Simulation summary

At the TASK level, V_O near the a-Hf0.5Zr0.5O2/a-SiO2 interface (5.6 Å deep in the a-Hf0.5Zr0.5O2 layer measured from interface 1, bonded to 3 Zr) (remark: one site in one model; the same calculation in HSE06 missed its lab check) shows a +1/0 CTL referenced to the VBM of amorphous Hf0.5Zr0.5O2 of 3.87 eV.